compound & symmetry & system & method & remark & C_Q(⁷⁵As) [MHz] \\
\hline
zinc-blende GaAs & F-43m & As on Ga's site next to O on As's site, charge 0, spin 1/2, about C3v symmetry, nucleus: As with 4 Ga at 2.45 to 2.48 Å, 8.31 Å from the atom with the most spin, mean of 6 alike & DD-PBE0 on HSE06 geometries & this charge is never the stable one; the cell is far too small for this state; the sign means little, as η is near 1 & 9.96 \\